DFT results

| Formula | Symmetry | Case | Theory | Remark | Result |
|---|---|---|---|---|---|
| Ga₆Cd₄O₁₂S | I4̄3m, no. 217 | - | r²SCAN | - | theoretical density 4.861 g/cc; mean nearest-neighbour (NN) spacing 1.934 Å; cell length a 9.070 Å; mean Cd-site bond distance (CN = 3) 2.202 Å |
| C₂Cl₂FNS | P2₁2₁2₁, no. 19 | +3.6% biaxial strain in the (001) plane | HSEsol | - | me* 2.97 m₀ |
| Li3AsO4 | P-43n | - | LDA | - | mean atomic volume 9.9 Å³/atom |
| ordered Cu₂Si₀.₅Ge₀.₅S₃ | P1, no. 1 | - | GGA-PBEsol | - | me* 0.15 m₀ |
| Al₃Mo₂ | I4/mmm, no. 139 | +1.2% biaxial strain in the (001) plane | r²SCAN | - | mean atomic volume 15.5 Å³/atom |
| PbAgLiK₂O₄ | Cm, no. 8 | on the lattice of K2NaLiPbO4 | r²SCAN | doubtful | harmonic mean of the directional hole effective masses 5.316 m₀ |
| V₂NbSe₄Te₂ | P3m1, no. 156 | spins ferromagnetic | LDA | - | computed band gap 0.00 eV |
| Sn₃MoS₄Se₄ | P3m1, no. 156 | - | PET-OMat-S (machine-learned potential) | doubtful: it includes the strain energy of another functional's geometry | formation energy per atom -0.31 eV per atom |
| CaLu2O4 | Fd-3m | - | GGA-PBEsol | doubtful | harmonic mean of the directional hole effective masses 1.682 m₀ |
| KScSe2 | P4/mbm | - | SevenNet-0 (machine-learned potential) | doubtful: the cell is unstable against strain in DFT | second-order elastic constant C11 36.63 GPa; second-order elastic constant C12 4.26 GPa; second-order elastic constant C13 5.56 GPa; second-order elastic constant C33 83.21 GPa; second-order elastic constant C44 0.12 GPa |
| Ca2YRuO6 | C2/m | - | HSE06 | not the ground state | computed band gap 2.14 eV |
| Ba2GaO3Br | P4/nmm | at 6 GPa | GLLB-SC | - | computed band gap 4.20 eV |